| Compound | Space group | Method | Result |
|---|---|---|---|
| Cs5ThSe4 | C2/m | r²SCAN+rVV10 | magnetisation 0.020 T; spin polarisation at Fermi level 27 % |
| Pb2InNpCl8 | P2/m | r²SCAN+rVV10 | magnetisation 0.12 T |
| MnNiGe | P-62m | DFT (r2SCAN) | magnetisation 1.04 T; spin polarisation at Fermi level -13 % |
| Li3Y2PuS6 | C2/m | DFT (r2SCAN) | magnetisation 0.23 T |
| La2CeBr6 | C2/m | r²SCAN+rVV10 | magnetisation 0.16 T |
| KYPuCl6 | P-31c | r²SCAN+rVV10 | magnetisation 0.25 T |
| Hf3Co2Si3 | Cmcm | DFT (r2SCAN) | magnetisation 0.13 T; spin polarisation at Fermi level -24 % |
| Cs2NpBr4F2 | C2/m | r²SCAN+rVV10 | magnetisation 0.12 T |